Simulation summary

Formula & Symmetry & Case & Theory & Remark & Result \\
\hline
diamond-cubic Ge & Fd-3m & In on Ge's site next to S on Ge's site, in its lowest form at each charge & HSE06 hybrid DFT & - & change in formation energy at a hydrostatic volume change of -1.5% (charge 0) 94 meV; change in formation energy at a hydrostatic volume change of +1.5% (charge 0) -95 meV; change in formation energy at -2% biaxial strain in the (001) plane in the most favourable orientation (charge 0) 111 meV; change in formation energy at +2% biaxial strain in the (001) plane in the most favourable orientation (charge 0) -196 meV; change in formation energy at -1% strain under uniaxial stress along [110] in the most favourable orientation (charge 0) 13 meV; change in formation energy at +1% strain under uniaxial stress along [110] in the most favourable orientation (charge 0) -73 meV \\
HfSiO₄ (amorphous) & - & reaction Si-O + H2S → Si-SH + H-O of one molecule with one Si-O bond, at one 1.66 Å bond picked as typical, with the attacked Si bonded to 4 O, and the leaving O to 1 Si and 2 Hf at angles of 100° and 101° to the bond & transition-state theory on r2SCAN+rVV10 & not checked against measurements; a learned potential made the glass; the search is unsure in glasses with a metal; leaves out any barrier to the bond's final parting; a higher saddle may lie on the way; no tunnelling or back reaction & log10 of the rate constant in s⁻¹ (once the molecule is beside the bond, 400 °C) -1.9; log10 of the rate per bond in s⁻¹ (in equilibrium with the gas at 1 bar, 400 °C) -10.7; log10 of the rate constant in s⁻¹ (once the molecule is beside the bond, 900 °C) 4.2; log10 of the rate per bond in s⁻¹ (in equilibrium with the gas at 1 bar, 900 °C) -3.9 \\
Ta₃N₅ (amorphous) & - & reaction Ta-N + H2 → Ta-H + H-N of one molecule with one Ta-N bond, at one 2.01 Å bond picked as typical, with the attacked Ta bonded to 6 N, and the leaving N to 4 Ta at angles of 87°, 94° and 152° to the bond & PBE0-D3(BJ) on r2SCAN+rVV10 geometries & a learned potential made the glass; the attacked bond doesn't fully break & computed gap of the cell at Γ (at the transition state) 2.83 eV; computed gap of the cell at Γ (in the product) 2.87 eV \\
gaseous Ga(CH3C(O)O)(CH3)2 & - & - & ωB97X-D3(BJ) & - & dipole moment 0.77 D \\
amorphous InGaZnO_x (In/Ga/Zn molar ratio 1/3/6) & - & 13 non-hydroxyl O atoms (those within 4 Å of the defect) at interstitial H (charge +1; as a hydroxyl; nearest metals Zn at 2.2 Å, Zn at 2.4 Å, Ga at 2.4 Å, In at 2.7 Å and Zn at 2.8 Å) & r2SCAN meta-GGA & not checked against measurements; a learned potential made the glass; without the cell's charged background, about 0.2 eV higher per unit of positive charge & mean initial-state O 1s binding-energy shift (relative to the same atoms without the defect) 0.13 eV \\
pristine platinum (111) substrate & - & Zn atom (in C2H5Zn; bonded to C, and to 3 Pt of the surface) of the adsorbed product of the step ZnEt2 → ZnEt* + Et*, coverage 0.94 per nm² & r2SCAN on r2SCAN+rVV10 geometries & the program warned about the relaxation's electronic state; the product may have lower forms & Bader charge of Zn (ground state) 0.69 e; Bader charge of Zn (with the core hole, counting its charge) 1.12 e; adsorbate's gain of Bader electrons with the core hole (which overstates the charge transfer) 0.63 \\
TiSi₂ & Cmcm, no. 63 & vacancy-mediated migration of Y, on Ti's site, paired with a vacancy of Ti, axes a < c < b & RPBE on r2SCAN geometries & not checked against measurements & solute-vacancy binding energy (positive if they attract) 0.09 eV \\
anatase TiO₂(001) with a terminal hydroxyl coverage of 4.7 OH/nm² & - & reaction O-H* + Ti(OEt)4 → O-Ti(OEt)3* + EtOH (first ligand exchange), 1.28 nm² cell & RPBE//r2SCAN+rVV10 & r2SCAN+rVV10 missed its lab check on barriers; no saddle was found; other bonds change too; the barrier from the intact adsorbed state is unknown; the path ends above the lowest product, and the step's own rise may be far lower; the path is probably at a poor site & overall barrier (largest rise from any state to a later one, desorption included) 0.56 eV \\
otherwise H-terminated Si(110) & - & band of the Si-H stretch of SiH bonded to Ge and two Si (one mode per cell) beside the reacting site before the step SiH2Cl2(g) → SiH2Cl* + Cl* (at two bonded surface atoms (bare Si and bare Ge)), 1.3 nm² cell & GGA-PBEsol & - & harmonic wavenumber 2064 cm-1 \\
alpha-Al2O3 & R-3c & C on O's site next to Zn on Al's site, charge 0, spin 1/2, about C1 symmetry & HSE06 hybrid DFT & this charge is never the stable one & net spin on all the Al atoms 0.07 electrons; net spin on all the C atoms 0.69 electrons; net spin on all the O atoms 0.21 electrons; net spin on all the Zn atoms 0.03 electrons \\
amorphous InGaZnO_x (In/Ga/Zn molar ratio 3/1/1) & - & O atom (bonded to 2 In and 1 Ga; 3.87 Å from the defect) at an O vacancy holding one H (charge -1; as H on metal; the missing O was bonded to 4 In; nearest metals In at 2.2 Å, In at 2.3 Å, In at 2.5 Å, In at 2.6 Å and Ga at 3.5 Å) & r2SCAN meta-GGA & such values missed their lab check; a learned potential made the glass; it may ionize in a larger cell; metals trap two of the electrons, and in HSE06 such forms are almost never as stable as charge +1 & quadrupole coupling C_Q of ¹⁷O -3.37 MHz; field-gradient asymmetry η 0.73 \\
monoclinic ZrO2 & P21/c & Fe on Zr's site, net spin 5 μB at charge -1 and 4 μB at charge -2 & DD-r2SCAN & the host also self-traps holes; such values missed their lab check & emission width at 0 K (hole capture at charge -2) 0.56 eV \\
(Mg, Zr) co-doped layered hexagonal AlN with 8.33% Mg and 8.33% Zr on the cation sites, layers held flat & - & clamped to the wurtzite phase's (0001) plane at -2% biaxial strain, one quasi-random Al40Mg4Zr4N48 cell & r2SCAN+rVV10 & - & volume per cation site 19.37 Å³; c/a ratio 1.486; mean in-plane stress (positive if tensile) -42.4 GPa \\
bond scission CH₃CH₂OH(a) → CH₃CH₂O(a) + H(a) on Mo(110) with an ethylbenzene adlayer of 1.7 molecules/nm² & - & 1.75 nm² cell, PhEt: ethylbenzene & optB88-vdW//rev-vdW-DF2 & the same calculation in rev-vdW-DF2 missed its lab check on clean surfaces' barriers; the search may have missed a lower arrangement of the layer; any barrier to entering the layer is left out & energy of the transition state relative to the gas-phase reactant -0.63 eV \\
gas-phase abstraction Rh(EtCp)(chd) + OH → Rh(cyclo[C(CH2CH2)CHCHCHCH])(chd) + H2O & - & chd: 1,3-cyclohexadiene & PBE0-D3(BJ)//ωB97X-D3(BJ) & the same calculation in ωB97M-V missed its lab check on transition metals' reaction enthalpies & reaction enthalpy at 298 K -70.7 kJ/mol \\
B1 MgO with 4 substitutional Ba on the Mg sublattice per 16-formula-unit supercell & - & one quasi-random cell, stress-free, space group P1, pseudocubic axes a ≤ b ≤ c & r2SCAN+rVV10 & not checked against measurements; the rock-salt cell is probably only metastable; the rock-salt cell is partly reconstructed & largest deviation of a cell angle from 90° 5.2 degrees \\